Calculated properties

- YF₃ (yttrium fluoride) in P6₃cm: r2SCAN effective mass of electrons 7.50 mₑ
- C₃H₈N₁₀O₄ in P1̄: r²SCAN+rVV10 effective mass of electrons 5.80 mₑ